Calculated properties

## InGaPSb in #25, neutral gallium antisite on the phosphorus site, biaxially strained by -1.6% in the (001) plane (ordered-cell indices), supercell of 32 atoms, chemical potentials of the pure elements
SevenNet-0 (machine-learned potential) results
defect formation energy: 0.88 eV

## ZnCd5S2Se4 in #146
DFT-PBE results
mean electron mass: 0.09 m_e

## Ga2O3, (100) film, about 12 Å thick
DFT-PBEsol results
electron affinity: 4.88 eV

## SnSSe in P3m1
PBE+D3(BJ) results
lattice constant a: 3.754 Å
lattice constant c: 17.86 Å

## TiMoSi2 in #31
DFT (r2SCAN) results
density of states within about 0.4 eV of the Fermi level: 0.537 states/eV per atom

## Mg3Sn, (0001) film, about 10 Å thick, with Zn for the outermost Mg
DFT-PBE results
remark: doubtful
density of states within about 0.2 eV of the Fermi level: 0.407 states/eV per atom

## Cd3SSeTe in #8
DFT-PBEsol results
lowest optical phonon at the zone centre (negative if imaginary): 38.00 cm⁻¹

## MnCoFe4O8 in #216
DFT (r2SCAN) results
remark: doubtful: it includes the strain energy of another functional's geometry
energy of mixing from CoFe2O4 and MnFe2O4 in the Fd-3m structure: -106.7 meV/atom

## fcc iridium in #225, substitutional palladium, 1/27 substitution
DFT-PBE results
lattice constant a: 3.874 Å
mean distance from the doped site to its 12 nearest neighbours: 2.760 Å
change in volume per atom: 0.153 %

## FePt (iron platinum) in #166, (11-20) face, film thickness 6.7 Å
DFT-PBEsol results
work function: 4.75 eV

## Ba2TiO4 (barium orthotitanate) in #139, neutral hydrogen at an interstitial site, 35-atom supercell, referenced to the pure elements
DFT-PBE results
defect formation energy: 2.39 eV

## orthorhombic tin monoselenide in #62, two-dimensional (2D) nanosheet, 1 monolayer
rev-vdW-DF2 results
energy of formation: -0.33 eV/atom